{"compound": "Mo2Se3Te5W2", "system": "freestanding sheet", "method": "PET-MAD-S 1.6 (machine-learned potential)", "mixing energy relative to isostructural WMoTe4 and WMoSe4 sheets [meV per atom]": 14.66}